First-principles data

HSE06@PBE run on Zn8S3Se3Te2 (space group P3m1, trigonal) finished: computed bandgap energy = 1.28 eV
r²SCAN run on BaCaTi2O6 (space group P4/mmm), at 8 GPa finished: computed bandgap energy = 2.33 eV
PBE0@PBE run on La2PbS4 (space group I-42d, tetragonal), -0.8% biaxial strain in the (110) plane finished: computed bandgap energy = 4.00 eV
PBE run on WMo4 (space group I4/m, tetragonal), +1.5% biaxial strain in the (100) plane, other dimensions held finished: computed bandgap energy = 0.00 eV